Computed values

PBEsol gives Sr₂ZrTiO₆ [P4mm] a relative energy E_rel (reference: Pmm2 structure) of 2.24 meV per atom. PBE predicts that Pb₂ZrTiO₆ [P4mm] (remark: doubtful: it includes the strain energy of another functional's geometry) has a relative energy E_rel (reference: Pmm2 structure) of -6.83 meV per atom. rigid-ion Morse (force field) gives BaSrZr₂O₆ [P4/mmm] a relative energy E_rel (reference: Pmm2 structure) of 0.00 meV per atom. r2SCAN+rVV10 predicts that TiMo [R3̄m] (remark: doubtful: it includes the strain energy of another functional's geometry) has a relative energy E_rel (reference: Pmm2 structure) of 282.3 meV per atom.